First-principles data

amorphous multicomponent oxide with In, Ga and Zn cations in a mole ratio of 5:1:6, In atom (bonded to 6 O at 2.14 to 2.30 Å), undefected host, quenched structure no. 2
functional: HSE06 on r2SCAN geometries
remark: such values missed their lab check, which had only other elements; a learned potential made the glass
¹¹⁵In NQCC (C_Q): 102 MHz

amorphous In-Ga-Zn oxide (In:Ga:Zn = 3:1:1), In atom (bonded to 5 O; 3.90 Å from the defect) at interstitial H (charge -1; as H on metal; nearest metals In at 1.8 Å, Ga at 1.9 Å, In at 2.8 Å, In at 3.0 Å and In at 3.2 Å)
functional: HSE06 on r2SCAN geometries
remark: such values missed their lab check, which had only other elements; a learned potential made the glass; usually not the lowest form at this charge; the sign means little, as η is near 1
¹¹⁵In NQCC (C_Q): -203 MHz

amorphous InGaO_x (In/Ga = 1/1), In atom (bonded to 5 O; 2.66 Å from the defect) at interstitial H (charge +1; as a hydroxyl; nearest metals In at 2.6 Å, In at 2.7 Å, Ga at 2.8 Å, In at 2.8 Å and Ga at 2.9 Å)
functional: HSE06 on r2SCAN geometries
remark: such values missed their lab check, which had only other elements; a learned potential made the glass
¹¹⁵In NQCC (C_Q): 278 MHz

amorphous multicomponent oxide with In, Ga and Zn cations in a mole ratio of 2:1:1, In atom (bonded to 6 O; 3.75 Å from the defect) at an O vacancy (charge 0; the missing O was bonded to 3 In; nearest metals In at 1.7 Å, In at 1.9 Å, In at 2.3 Å, In at 3.1 Å and Ga at 3.3 Å)
functional: HSE06 on r2SCAN geometries
remark: such values missed their lab check, which had only other elements; a learned potential made the glass; the sign means little, as η is near 1
¹¹⁵In NQCC (C_Q): 119 MHz

non-crystalline In<sub>2</sub>O<sub>3</sub>, In atom (bonded to 5 O at 2.09 to 2.19 Å), undefected host, quenched structure no. 2
functional: r2SCAN with semicore states
remark: such values missed their lab check, which had only other elements; a learned potential made the glass; the sign means little, as η is near 1
¹¹⁵In NQCC (C_Q): 163 MHz

amorphous multicomponent oxide with In, Ga and Zn cations in a mole ratio of 3:2:1, In atom (bonded to 5 O; 2.87 Å from the defect) at interstitial H (charge +1; as a hydroxyl; nearest metals In at 2.5 Å, In at 2.7 Å, In at 2.7 Å, In at 2.9 Å and Ga at 2.9 Å)
functional: r2SCAN
remark: such values missed their lab check, which had only other elements; a learned potential made the glass
¹¹⁵In NQCC (C_Q): -280 MHz
quadrupole asymmetry parameter η: 0.87

amorphous InZnO_x (In/Zn = 2/1), In atom (bonded to 7 O; to 6 O without the defect; 3.93 Å from the defect) at an O vacancy holding two H (charge 0; as two H on metals; the missing O was bonded to 4 In; nearest metals In at 2.1 Å, In at 2.2 Å, In at 2.7 Å, In at 3.0 Å and In at 3.5 Å)
functional: r2SCAN
remark: such values missed their lab check, which had only other elements; a learned potential made the glass; the structure isn't a minimum in HSE06
¹¹⁵In NQCC (C_Q): -171 MHz
quadrupole asymmetry parameter η: 0.09

amorphous InGaZnO4 of low density (5.24 g/cm³), In atom (bonded to 5 O; 3.95 Å from the defect) at an O vacancy holding one H (charge +1; as H on metal; the missing O was bonded to 2 Ga and 1 Zn; nearest metals Ga at 1.7 Å, Zn at 1.8 Å, Ga at 2.8 Å, Zn at 3.4 Å and Ga at 3.7 Å)
functional: LAK on r2SCAN geometries
remark: such values missed their lab check, which had only other elements; a learned potential made the glass; the structure isn't a minimum in HSE06; includes a lasting rearrangement of the glass; the sign means little, as η is near 1
¹¹⁵In NQCC (C_Q): -199 MHz

amorphous multicomponent oxide with In, Ga and Zn cations in a mole ratio of 2:2:1, In atom (bonded to 5 O; 3.89 Å from the defect) at interstitial H (charge -1; as H on metal; nearest metals In at 1.8 Å, Ga at 1.9 Å, Zn at 3.3 Å, In at 3.4 Å and In at 3.4 Å)
functional: HSE06 on r2SCAN geometries
remark: such values missed their lab check, which had only other elements; a learned potential made the glass; usually not the lowest form at this charge; includes a lasting rearrangement of the glass
¹¹⁵In NQCC (C_Q): 161 MHz

amorphous multicomponent oxide with In, Ga and Zn cations in a mole ratio of 10:1:1, In atom (bonded to 6 O at 2.10 to 2.28 Å), undefected host, quenched structure no. 2
functional: LAK on r2SCAN geometries
remark: such values missed their lab check, which had only other elements; a learned potential made the glass
¹¹⁵In NQCC (C_Q): 79 MHz

amorphous multicomponent oxide with In, Ga and Zn cations in a mole ratio of 4:2:3, In atom (bonded to 5 O; 3.73 Å from the defect) at an O vacancy holding one H (charge +1; as H on metal; the missing O was bonded to 1 In, 1 Ga and 2 Zn; nearest metals Zn at 1.8 Å, Zn at 2.1 Å, In at 2.5 Å, Ga at 2.9 Å and Zn at 3.4 Å)
functional: HSE06 on r2SCAN geometries
remark: such values missed their lab check, which had only other elements; a learned potential made the glass
¹¹⁵In NQCC (C_Q): 217 MHz

amorphous InGaO_x (In/Ga = 2/1), In atom (bonded to 5 O; 2.99 Å from the defect) at interstitial H (charge -1; as H on metal; nearest metals In at 1.9 Å, In at 1.9 Å, In at 2.8 Å, In at 3.0 Å and In at 3.3 Å)
functional: HSE06 on r2SCAN geometries
remark: such values missed their lab check, which had only other elements; a learned potential made the glass; usually not the lowest form at this charge; includes a lasting rearrangement of the glass
¹¹⁵In NQCC (C_Q): -138 MHz

amorphous InZnO_x (In/Zn = 1/1), In atom (bonded to 6 O at 2.15 to 2.28 Å), undefected host, quenched structure no. 1
functional: HSE06 on r2SCAN geometries
remark: such values missed their lab check, which had only other elements; a learned potential made the glass
¹¹⁵In NQCC (C_Q): 97 MHz

amorphous multicomponent oxide with In, Ga and Zn cations in a mole ratio of 1:2:1, In atom (bonded to 5 O at 2.07 to 2.24 Å), undefected host, quenched structure no. 2
functional: r2SCAN with semicore states
remark: such values missed their lab check, which had only other elements; a learned potential made the glass
¹¹⁵In NQCC (C_Q): 326 MHz

amorphous In-Ga oxide (In:Ga = 3:1), In atom (bonded to 5 O; 3.92 Å from the defect) at an O vacancy holding one H (charge +1; as H on metal; the missing O was bonded to 3 In and 1 Ga; nearest metals Ga at 1.7 Å, In at 2.2 Å, In at 2.5 Å, Ga at 3.3 Å and In at 3.4 Å)
functional: HSE06 on r2SCAN geometries
remark: such values missed their lab check, which had only other elements; a learned potential made the glass; the sign means little, as η is near 1
¹¹⁵In NQCC (C_Q): 158 MHz

amorphous In-Zn oxide (In:Zn = 1:3), In atom (bonded to 5 O; 3.64 Å from the defect) at interstitial H (charge -1; as a hydroxyl; nearest metals In at 2.3 Å, Zn at 2.4 Å, Zn at 2.6 Å, In at 2.7 Å and Zn at 2.7 Å)
functional: r2SCAN
remark: such values missed their lab check, which had only other elements; a learned potential made the glass; it may ionize in a larger cell; metals trap two of the electrons, and in HSE06 such forms are almost never as stable as charge +1
¹¹⁵In NQCC (C_Q): 179 MHz
quadrupole asymmetry parameter η: 0.72

amorphous multicomponent oxide with In, Ga and Zn cations in a mole ratio of 5:1:3, In atom (bonded to 6 O at 2.15 to 2.26 Å), undefected host, quenched structure no. 1
functional: LAK on r2SCAN geometries
remark: such values missed their lab check, which had only other elements; a learned potential made the glass
¹¹⁵In NQCC (C_Q): -97 MHz

amorphous multicomponent oxide with In, Ga and Zn cations in a mole ratio of 2:3:1, In atom (bonded to 6 O; 3.57 Å from the defect) at an O vacancy holding two H (charge 0; as two H on metals; the missing O was bonded to 1 In and 2 Ga; nearest metals Ga at 1.8 Å, In at 2.1 Å, Ga at 2.5 Å, Zn at 3.3 Å and Ga at 3.4 Å)
functional: LAK on r2SCAN geometries
remark: such values missed their lab check, which had only other elements; a learned potential made the glass
¹¹⁵In NQCC (C_Q): 118 MHz

amorphous In-Ga-Zn oxide (In:Ga:Zn = 4:1:1), In atom (bonded to 6 O; 3.81 Å from the defect) at an O vacancy (charge +2; the missing O was bonded to 3 In and 1 Zn; nearest metals In at 2.4 Å, In at 2.6 Å, Zn at 2.6 Å, In at 2.7 Å and In at 3.3 Å)
functional: HSE06 on r2SCAN geometries
remark: such values missed their lab check, which had only other elements; a learned potential made the glass
¹¹⁵In NQCC (C_Q): 131 MHz

amorphous multicomponent oxide with In, Ga and Zn cations in a mole ratio of 1:1:2, In atom (neighbours O at 2.06, 2.10, 2.28 and 2.33 Å; H at 1.72 Å; nearest metal Zn at 3.06 Å; 1.72 Å from the defect) at an O vacancy holding two H (charge +2; as one H on metal and a hydroxyl; the missing O was bonded to 2 In and 2 Zn; nearest metals In at 2.0 Å, Zn at 2.5 Å, In at 2.8 Å, Zn at 3.1 Å and Zn at 3.5 Å)
functional: r2SCAN
remark: such values missed their lab check, which had only other elements; a learned potential made the glass; the sign means little, as η is near 1
¹¹⁵In NQCC (C_Q): -359 MHz
quadrupole asymmetry parameter η: 0.93

amorphous InZnO_x (In/Zn = 1/2), In atom (bonded to 5 O and 1 H; to 6 O without the defect; 2.17 Å from the defect) at an O vacancy holding two H (charge 0; as two H on metals; the missing O was bonded to 2 In and 2 Zn; nearest metals Zn at 1.9 Å, In at 2.1 Å, In at 2.2 Å, Zn at 3.0 Å and Zn at 3.3 Å)
functional: r2SCAN
remark: such values missed their lab check, which had only other elements; a learned potential made the glass
¹¹⁵In NQCC (C_Q): 119 MHz
quadrupole asymmetry parameter η: 0.15

amorphous multicomponent oxide with In, Ga and Zn cations in a mole ratio of 2:1:2, In atom (bonded to 5 O at 2.05 to 2.31 Å), undefected host, quenched structure no. 1
functional: r2SCAN with semicore states
remark: such values missed their lab check, which had only other elements; a learned potential made the glass
¹¹⁵In NQCC (C_Q): -123 MHz

amorphous multicomponent oxide with In, Ga and Zn cations in a mole ratio of 1:3:6, In atom (bonded to 4 O; to 5 O without the defect; 2.69 Å from the defect) at an O vacancy holding two H (charge +2; as one H on metal and a hydroxyl; the missing O was bonded to 1 In, 1 Ga and 1 Zn; nearest metals Ga at 2.1 Å, Zn at 2.5 Å, In at 2.7 Å, Zn at 3.3 Å and Ga at 3.5 Å)
functional: HSE06 on r2SCAN geometries
remark: such values missed their lab check, which had only other elements; a learned potential made the glass
¹¹⁵In NQCC (C_Q): 672 MHz

amorphous multicomponent oxide with In, Ga and Zn cations in a mole ratio of 1:3:2, In atom (with a share of the trapped electrons; neighbours O at 2.12, 2.18, 2.38 and 2.42 Å; nearest metal Ga at 2.64 Å; 2.2 Å from the defect) at an O vacancy holding one H (charge -1; as H on metal; the missing O was bonded to 1 In and 3 Ga; nearest metals Ga at 1.8 Å, Ga at 2.2 Å, In at 2.2 Å, Ga at 2.4 Å and Ga at 3.0 Å)
functional: HSE06 on r2SCAN geometries
remark: such values missed their lab check, which had only other elements; a learned potential made the glass; metals trap two of the electrons, and in HSE06 such forms are almost never as stable as charge +1; includes a lasting rearrangement of the glass
¹¹⁵In NQCC (C_Q): -331 MHz
quadrupole asymmetry parameter η: 0.68